DFT results

[HSE] SrPtIn, (001) surface slab, thickness t ≈ 14 Å (ordered-cell indices), Cu substitution at the outermost Pt sites: DOS within ~0.2 eV of E_F = 0.452 states/eV per atom
[HSE] ThZn4 (I4/mmm), (100)-oriented surface, d_slab = 4.2 Å (remark: doubtful): DOS within ~0.2 eV of E_F = 0.594 states/eV per atom
[r²SCAN+SOC] Pd3Se2 (Cmcm), (100)-oriented surface, d_slab = 3.6 Å: DOS within ~0.2 eV of E_F = 0.401 states/eV per atom
[r²SCAN] Ti3AgS6 (R-3), (11-20)-oriented surface, d_slab = 8.8 Å: DOS within ~0.2 eV of E_F = 0.399 states/eV per atom
[HSE] SnHgS2 (P-1), (100)-oriented surface, d_slab = 3.7 Å: DOS within ~0.2 eV of E_F = 0.167 states/eV per atom
[GGA-PBEsol] Fe2Al3 (I4/mmm), (001) surface, 7.1 Å film: DOS within ~0.2 eV of E_F = 0.798 states/eV per atom, highest spin moment of any atom = 0.000 Bohr magnetons
[r²SCAN] Hf2Zn2Ga (Cmmm), (110) surface, 8.0 Å film: DOS within ~0.2 eV of E_F = 0.796 states/eV per atom
[r²SCAN] CaTl3 (Pm-3m): DOS within ~0.2 eV of E_F = 0.530 states/eV per atom, Fermi velocity averaged over the Fermi surface = 9.188 10⁵ m/s
[HSE06+D3(BJ)] TaPtS2Se2 (Cm), sheet, 3 layers: DOS within ~0.2 eV of E_F = 0.490 states/eV per atom
[GGA-PBEsol] ordered Mg0.5Zn0.5La (P4/mmm): DOS within ~0.2 eV of E_F = 0.899 states/eV per atom, Fermi velocity averaged over the Fermi surface = 3.279 10⁵ m/s, polycrystalline shear modulus in the Voigt-Reuss-Hill approximation = 21.69 GPa, Hill-averaged Young's modulus = 55.71 GPa, second-order elastic constant C11 = 59.01 GPa, second-order elastic constant C12 = 38.78 GPa
[HSE] ScPd2Ga (P6_3/mmc): DOS within ~0.2 eV of E_F = 0.536 states/eV per atom
[r²SCAN+SOC] SrCa2Ga2 (I4/mmm): DOS within ~0.2 eV of E_F = 0.739 states/eV per atom
[r²SCAN] Y2CuGa (Fm-3m), (110)-oriented surface, d_slab = 7.4 Å: DOS within ~0.2 eV of E_F = 0.621 states/eV per atom
[r²SCAN+rVV10] TiMoReS6 (Cm), 2D slab, 1L: DOS within ~0.2 eV of E_F = 0.183 states/eV per atom
[r²SCAN] Mg5Zn (R32), (10-10) surface, 4.6 Å film: DOS within ~0.2 eV of E_F = 0.539 states/eV per atom
[GGA-PBEsol] Sr2GdO4 (Pbam), (100)-oriented surface, d_slab = 9.2 Å: DOS within ~0.2 eV of E_F = 0.680 states/eV per atom, spin polarization ratio near the Fermi energy = 99.88 %, highest spin moment of any atom = 6.665 Bohr magnetons
[r²SCAN] VAu (P2_1/m), (100)-oriented surface, d_slab = 10.9 Å: DOS within ~0.2 eV of E_F = 0.787 states/eV per atom
[optB86b-vdW] NbIr2Cu (I4/mmm), (100) surface, 7.9 Å film: DOS within ~0.2 eV of E_F = 0.904 states/eV per atom
[BEEF-vdW] WIr3Co2, (110) surface slab, thickness t ≈ 8 Å (ordered-cell indices), Cu substitution at the outermost Co sites: DOS within ~0.2 eV of E_F = 1.211 states/eV per atom, spin polarization ratio near the Fermi energy = -18.05 %, highest spin moment of any atom = 1.220 Bohr magnetons
[BEEF-vdW] Ti2Rh3Cu, (10-10) surface slab, slab thickness ca. 7 Å, Miller indices {211} in the underlying cubic lattice, Ag substitution at the outermost Cu positions: DOS within ~0.2 eV of E_F = 0.859 states/eV per atom
[GGA-PBEsol] ScRu4Sn3 (I4/mmm), (100)-oriented surface, d_slab = 6.7 Å: DOS within ~0.2 eV of E_F = 0.985 states/eV per atom
[HSE] CaZn2GaSi, (100) surface slab, thickness t ≈ 8 Å (ordered-cell indices), Ba substitution at the outermost Ca sites: DOS within ~0.2 eV of E_F = 0.261 states/eV per atom
[HSE03] PtNi2Si4 (R-3m): DOS within ~0.2 eV of E_F = 0.226 states/eV per atom
[rev-vdW-DF2] TaSSe (R3m), 2D slab, layer count 4: DOS within ~0.2 eV of E_F = 0.794 states/eV per atom